DFT results

1. TaSe (R-3m, #166): r2SCAN+D4 magnetic moment 0.00 Bohr magnetons per atom
2. Ag3PSe4 (Pmn2_1, #31): DD-RSH-CAM with spin-orbit coupling calculated energy gap 1.66 eV
3. Ca2RuIrO6 (P2_1/c, #14): DFT (r2SCAN) (remark: the magnetic order is undecided) maximum atomic magnetic moment μ_max 1.32 μ_B, μ_0M 0.31 T, magnitude of the spin polarisation P at the Fermi energy 96 %, E(lowest non-FM order) − E(FM) 8 meV per magnetic atom
4. NaNdBr4 (P-1, #2): r2SCAN+rVV10 compression modulus 21 GPa
5. Hg4ZnTe5 (R3m, #160): HSE06+D3 (remark: without spin-orbit coupling) calculated energy gap 0.34 eV
6. La2Au3Al4Ge (P4mm, #99): DFT (r2SCAN) compression modulus 98 GPa
7. BiCuW2O8 (P-1, #2), element: O, site: O2: the Bethe-Salpeter equation for an X-ray absorption spectrum (on r2SCAN's bands) O K-edge XANES first-peak cross section (BSE) 1.69 Mb
8. WNi2 (Immm, #71): DFT (r2SCAN) current spin polarization P (majority minus minority) 0.00 %, smallest unscreened plasma frequency for any polarisation direction 3.70 eV, maximum directional plasma frequency ω_p,max 6.99 eV, product of bulk resistivity and electron mean free path 9.1 10⁻¹⁶ Ω m², best-axis resistivity scaling figure of merit ρ_0 × λ 5.8 10⁻¹⁶ Ω m², worst-axis ρλ product 16.6 10⁻¹⁶ Ω m²